Simulation summary

- amorphous InGaZnO4 quenched at 3 K/ps, O atom (bonded to 2 Ga and 1 Zn at 1.80 to 1.90 Å), sample 4, generated by quenching, no defect introduced: r²SCAN (remark: such values missed their lab check; a learned potential made the glass) ¹⁷O quadrupole coupling constant (C_Q) 5.47 MHz, EFG asymmetry parameter η 0.20